DFT results

HSE06-D3(BJ)//r2SCAN+rVV10 with a ωB97M-V cluster correction run on α-cristobalite SiO2(101) with 4.9 single silanols per nm², reaction O-Zr(C5H5)(NMe2)2* + NH3 → O-Zr(NH2)(NMe2)2* + CpH (co-reactant's ligand exchange; following O-H* + ZrCp(NMe2)3 → O-Zr(C5H5)(NMe2)2* + HNMe2; the grafted Zr is bonded to one O of the surface), 1.63 nm² cell (remark: not checked against measurements) finished: initial-state adsorption energy ΔE_ads (negative if energetically favourable) = -0.66 eV, ΔE_rxn (separated reactants → separated products) = 1.06 eV, ΔE (separated reactants → adsorbed products, before desorption) = 0.52 eV, desorption energy of the gas-phase product = 0.54 eV